DFT results

crystal & symmetry & method & result \\
\hline
Ta$_{2}$Nb$_{4}$C$_{3}$ (tantalum niobium carbide) & #156 & r²SCAN & lattice parameter a 3.125 angstrom; lattice parameter c 14.91 angstrom; ρ$_{calc}$ 10.13 g/cm3; ⟨d$_{NN}$⟩ 2.192 angstrom \\
SrYAgSe$_{3}$ (strontium yttrium silver selenide) & #63 & r²SCAN & min. optical phonon freq. at Γ (imag. as negative) 40.81 cm⁻¹; average electronic part of the relative permittivity 6.541; directionally averaged long-wavelength refractive index 2.558 \\
Al$_{6}$PAs$_{3}$Sb$_{2}$ & #156 & GAM & cell volume per atom 25.5 Å³ per atom \\
intermetallic Ti$_{3}$Mo$_{2}$Zn & #123 & LDA & cell volume per atom 14.9 Å³ per atom \\